- Ga2AlAs3 (Cm), -1.5% uniaxial strain along [100]: GFN1-xTB (tight binding) energy relative to the unstrained structure 1.294 meV atom⁻¹, uniaxial stress (+ tensile, − compressive) -1.182 GPa
- Pb2ZrSnO6 (No. 25), +1.5% uniaxial strain along [100], other dimensions held: r2SCAN meta-GGA energy relative to the unstrained structure 2.225 meV atom⁻¹, uniaxial stress (+ tensile, − compressive) 3.694 GPa